First-principles data

optB88-vdW//rev-vdW-DF2 run on the reaction cyclo[C(O)CHCHCHCHCH]* → CHCHCHCHCHCO* on Rh(100) (remark: not checked against measurements) finished: reaction energy (each species adsorbed separately) = 0.35 eV
r2SCAN+rVV10//rev-vdW-DF2 run on the reaction Al(CH3)3* → Al(CH3)2* + CH3* on Al-terminated Al3Ta(110) precovered with 5.7 I per nm², 1.4 nm² cell (remark: this method puts whole depositions too far uphill; the layer rearranges into a higher form than its reference, and a lower one may exist; it may split as it lands; an adsorbed state may be short-lived) finished: reaction energy (each species adsorbed separately) = -0.03 eV